We ran r²SCAN ΔSCF on F_O-Ba_Hf in monoclinic hafnium oxide in P21/c (charge -1, on the O site with 3 Hf at 2.04 to 2.14 Å, atom: Hf with 6 O at 2.04 to 2.21 Å and 1 F at 2.05 Å, 2.1 Å from the defect) (remark: such values missed their lab check, which had only other elements; the frozen core may make Hf's shifts 10 to 20% too large) and found that its core-level Hf 4f binding-energy shift (relative to the perfect crystal) is 0.13 eV, its initial-state part of the Hf 4f shift (relative to the perfect crystal) is 0.10 eV and its final-state (screening) part of the Hf 4f shift (relative to the perfect crystal) is 0.03 eV.
When a Hf atom (bonded to 6 O at 1.97 to 2.73 Å; 2.1 Å from the defect's centre; 4.8 Å into the amorphous HfO2 from the other interface) at an O vacancy (charge +1; spin moment 1 μB; 5.5 Å into the amorphous HfO2 from the interface) in a stack of all-amorphous HfO2-on-SiO2 stack is calculated with HSE06 ΔSCF (remark: atoms' shifts narrowly missed their lab check; one small model of the interface; the mean of any spin-split line; the frozen core made Hf's shifts 21% too large in test molecules), the core-level Hf 4f binding-energy shift (relative to the mean line inside the amorphous HfO2 without the defect) is -0.65 eV.
When a Hf atom (bonded to 6 O at 2.03 to 2.58 Å and 1 N at 2.14 Å; bonded to the added N; 0.8 Å into the orthorhombic Hf0.5Zr0.5O2 from the interface) at an O vacancy with added N (charge +1; 0.6 Å into the orthorhombic Hf0.5Zr0.5O2 from the interface) in a stack of o-phase Hf0.5Zr0.5O2(100) on an amorphous SiO2 layer is calculated with HSE06 ΔSCF (remark: atoms' shifts narrowly missed their lab check; one small model of the interface; the alloy is an ordered stand-in; includes a wider rearrangement of the stack; the frozen core made Hf's shifts 21% too large in test molecules), the core-level Hf 4f binding-energy shift (relative to the same atom without the defect) is -0.01 eV.
We ran PBEsol ΔSCF on HSE06 geometries on a Hf atom (bonded to 6 O at 1.97 to 2.20 Å; 4.9 Å into the amorphous HfO2 from the SiO2/HfO2 interface nearest the channel's upper face) in a stack of HfO2/SiO2/Si(001) (remark: atoms' shifts narrowly missed their lab check; one small model of the interface; a final state kept from drawing electrons into an empty level; the frozen core made Hf's shifts 21% too large in test molecules) and found that its core-level Hf 4f binding-energy shift (relative to the mean line inside the amorphous HfO2) is 0.05 eV, its initial-state part of the Hf 4f shift (relative to the mean line inside the amorphous HfO2) is 0.06 eV and its final-state (screening) part of the Hf 4f shift (relative to the mean line inside the amorphous HfO2) is -0.01 eV.
We ran HSE06 ΔSCF on r²SCAN geometries on Hf_Al-Ge_Al in 2H-aluminum nitride (charge 0, atom: Hf with 4 N at 2.00 to 2.11 Å, part of the defect) (remark: such values missed their lab check, which had only other elements; the frozen core may make Hf's shifts 10 to 20% too large) and found that its core-level Hf 4f binding-energy shift (relative to Hf on Al's site at charge +1) is -1.00 eV.